Simulation summary

We ran hybrid DFT (HSE06) on the neutral Li interstitial in La₂ScFeO₆ (P-1, triclinic) (30-atom host supercell, chemical potentials taken from the elemental phases) (remark: not the ground state; doubtful: it includes the strain energy of another functional's geometry) and found that its energy of formation is 2.18 eV.

When Y substituting for Cd in CdIn2O4 (I41/amd) (1 in 4) is calculated with r²SCAN+D3(BJ)-ATM, the ΔE_sub is -4.83 eV.

When the (110) face of SrCaMgAsSb (Cmc2₁, orthorhombic) (8.7 Å thick) is calculated with DFT (LDA), the EA is 1.94 eV.

We ran PBEsol+DMFT on the (110) face of TaMn₂Ge (Fm-3m, cubic) (8.3 Å thick) and found that its long-time d-shell moment in the paramagnet (maximum over sites) is 2.961 μ_B and its largest instantaneous d-shell magnetic moment is 3.267 μ_B.

When a neutral As antisite on the Sb site (site 3 of 4) in ordered GaAs₀.₁₂₅Sb₀.₈₇₅ (Amm2, orthorhombic) (32-atom host supercell, chemical potentials taken from the elemental phases) is calculated with r²SCAN+rVV10, the energy of formation is -0.31 eV.

When an isolated sheet of HfSbS₄ (C2/m, monoclinic) (2L) is calculated with r²SCAN+D3(BJ), the cleaving energy is 0.33 J/m^2.

When Sr₂RhGa (R3m, rhombohedral) is calculated with vdW-DF-cx (remark: doubtful: it includes the strain energy of another functional's geometry), the formation energy per atom is -0.48 eV atom⁻¹.

When Ir substituting for Pd (6-fold site) in Pd₂TlSe₃ (P-3m1, trigonal) (1-in-12 replacement) is calculated with PET-OMat-S (machine-learned potential), the ΔE_sub is 0.43 eV.

When the (311) face of L12 Pt₃Ag (Pm-3m, cubic) (7.1 Å thick) is calculated with DFT (LDA) (remark: doubtful: it includes the strain energy of another functional's geometry), the surface formation energy is 2.19 J/m^2.

When the (110) face of NbCu₂Zn₃ (P4/mmm, tetragonal) (8.0 Å thick) is calculated with DFT (PBEsol), the surface formation energy is 1.73 J/m^2.

When the (100) surface of Ir4CuGa3 (I4/mmm) (10.6 Å film) is calculated with PET-OMat-S (machine-learned potential), the surface formation energy is 1.59 J/m^2.

When Ta₂SnSe₄ (Imm2, orthorhombic) is calculated with DFT (r2SCAN), the formation energy per atom is -0.75 eV atom⁻¹.

When ordered GaTa₀.₇₅Nb₀.₂₅O₄ (C2, monoclinic) is calculated with DFT (r2SCAN), the mixing energy relative to GaTaO₄ and GaNbO₄ in the P2/c structure is -0.151 meV atom⁻¹.

When Hf₂CuGe (P2₁/m, monoclinic) is calculated with DFT (r2SCAN), the atomic volume is 17.6 Å³/atom.

When an isolated sheet of ZrSn₄S₂Se₈ (Cm, monoclinic) (1L nanosheet) is calculated with HSE06+D3(BJ), the EA is 5.46 eV.

We ran DFT (LDA) on a neutral Sn vacancy in 2H-SnS₂ (27-atom supercell, Sn-rich conditions) (remark: doubtful: it includes the strain energy of another functional's geometry) and found that its energy of formation is 6.15 eV.